Simulation summary

Within r²SCAN+D3(BJ), AlAs5Ga4 (I-4) is found to have an electron effective mass m* of 0.07 m₀.

Al8S3Se5 (P3m1) was studied in PBE+D3(BJ), where its electron effective mass m* equals 0.54 m₀.

rock-salt lead monoselenide (Fm-3m) (at 1 GPa) was studied in LDA (VWN) (remark: doubtful: the gap is so narrow that the bands may be inverted), where its electron effective mass m* equals 0.10 m₀. When PbSe (Fm-3m) at ambient pressure is measured, the electron mass is 0.07 m_e (300 K).

Within PBE+D3(BJ), Cl6PbSi (P312) ([11-20]–[0001] shear strain: +0.75%) is found to have an electron effective mass m* of 1.32 m₀.

Within PBE, AsBiCa4O (I4mm) is found to have an electron effective mass m* of 0.25 m₀.

Al2O6PbZr (I-42m) was studied in LAK, where its electron effective mass m* equals 0.99 m₀.

Within r2SCAN, a 2D form of Bi2GeTe4 is found to have an electron effective mass m* of 0.12 m₀.

Within PBEsol, O6TiZn2Zr (R3) is found to have an electron effective mass m* of 0.91 m₀.

Within r²SCAN+rVV10, CrO6RbV (Imma) (at 6 GPa) is found to have an electron effective mass m* of 0.48 m₀.

RbLiF2 (C2/c) (+1% uniaxial strain along [100]) was studied in PBE, where its electron effective mass m* equals 0.54 m₀.

Cd5SSe3Te (Imm2) was studied in r2SCAN, where its electron effective mass m* equals 0.10 m₀.

Ta3VO10 (Pm) was studied in PBEsol+U (remark: doubtful), where its electron effective mass m* equals 1.27 m₀.